Task: estimate the rev-vdW-DF2 result for solid Ga(C4H11N)(Me)Cl2 (C4H11N has SMILES CC(C)(C)N) (molecular crystal, space group P212121, 4 formula units per primitive cell, hypothetical packing copied from the Al analogue).
Answer: closest intermolecular Ga···Cl contact 3.97 angstrom